Task: estimate the HSE06 hybrid DFT result for Bi₂O₂S [Pnnm] (+0.5% uniaxial strain parallel to [001]).
Answer: calculated direct gap E_g,dir 2.084 eV

Task: estimate the DD-RSH-CAM result for Ga₄BP₅ [R3m].
Answer: calculated direct gap E_g,dir 1.435 eV

Q: What does DD-RSH-CAM give for BaTe [P6₃/mmc]?
A: The calculated direct gap E_g,dir is 2.691 eV.

Task: estimate the DD-PBE0+SOC result for PbTiO₃ [P2₁/m] (biaxially strained by +3% in the (100) plane, cell otherwise fixed).
Answer: calculated direct gap E_g,dir 4.414 eV

Q: What does DFT-LDA give for Zr₂Sn₃S₁₀ [P-3m1]?
A: The calculated direct gap E_g,dir is 1.410 eV.

Q: What does evGW@r2SCAN give for AuC₂N₃ [Cmcm] ((001)-plane biaxial strain: +2.4%)?
A: The calculated direct gap E_g,dir is 5.156 eV.

Q: What does DFT-LDA give for KBa₂InBr₆ [R3]?
A: The calculated direct gap E_g,dir is 3.500 eV.

Task: estimate the r2SCAN+rVV10 result for ScSnSbTe₄ [R3m] (+2% uniaxial strain parallel to [0001]).
Answer: calculated direct gap E_g,dir 0.581 eV

Q: What does DFT-LDA give for SnGe₃SeTe₃ [Pm] (remark: doubtful: the gap is so narrow that the bands may be crossed or inverted)?
A: The calculated direct gap E_g,dir is 0.395 eV.

Task: estimate the evGW0@r2SCAN result for Cs₂HgTe₂ [I4/mmm].
Answer: calculated direct gap E_g,dir 3.652 eV and median energy of optical transitions 6.985 eV

Task: estimate the mTASK result for ordered Mg₀.₇₅Zn₀.₂₅O [Pmm2].
Answer: calculated direct gap E_g,dir 5.064 eV

Q: What does PBE0 give for AuLiF6 [R-3] (on the lattice of AuAgF6)?
A: The calculated direct gap E_g,dir is 4.880 eV.